r2SCANh gives Li12AuPa3Se16 (C2) a ρ of 5.37 g/cm3 and an E_hull (compound itself excluded from the hull) of 53 meV atom⁻¹.
r2SCAN+U gives BaCoSiO4 (P63) a ρ of 4.58 g/cm3 and an E_hull (compound itself excluded from the hull) of 17 meV atom⁻¹.
GGA-PBEsol predicts that Al4Hf3C6 (R-3m) has a ρ of 7.76 g/cm3, an E_hull (compound itself excluded from the hull) of 30 meV atom⁻¹ and a total DOS at the Fermi energy of 0.15 per eV per atom.
r²SCAN gives TiZrC (C2/m) a ρ of 5.49 g/cm3, an E_hull (compound itself excluded from the hull) of 49 meV atom⁻¹, a cohesive energy of 6.70 eV per atom and a total DOS at the Fermi energy of 0.64 per eV per atom.
r²SCAN predicts that Ba5Sb2O2 (Ima2) has a ρ of 5.04 g/cm3, an E_hull (compound itself excluded from the hull) of 27 meV atom⁻¹ and a cohesive energy of 4.31 eV per atom.
r²SCAN predicts that barium tellurate (P21/c) has a ρ of 5.37 g/cm3, an E_hull (compound itself excluded from the hull) of -45 meV atom⁻¹ and a cohesive energy of 4.56 eV per atom.
r²SCAN gives Li2Pd13 (P-1) a ρ of 10.56 g/cm3, an E_hull (compound itself excluded from the hull) of 44 meV atom⁻¹, a cohesive energy of 3.89 eV per atom and a total DOS at the Fermi energy of 1.05 per eV per atom.
r2SCAN+rVV10 predicts that Nb5Te (P2/m) (no spin) has a ρ of 8.92 g/cm3, a cohesive energy of 6.18 eV per atom and a total DOS at the Fermi energy of 0.56 per eV per atom.